DFT results

## IrSbAs, (001) thin film, around 9 Å in thickness, indices relative to the ordered structure's axes, outermost As exchanged for P
PBEsol results
average DOS within approximately ±0.2 eV of the Fermi level: 0.421 states/eV per atom

## Ti3Pd [Pm-3n], Hg substituting for Pd, 1 in 8
PBEsol results
average DOS within approximately ±0.4 eV of the Fermi level: 1.278 states/eV per atom

## ordered In0.8Al0.2P [No. 119], (100)-oriented surface, film 6.1 angstroms in thickness
LDA results
specific surface energy: 0.92 J m⁻²

## ordered InP0.4Sb0.6 [No. 71], (010)-oriented surface, film 11.5 angstroms in thickness
HSE06 results
electron work function: 4.40 eV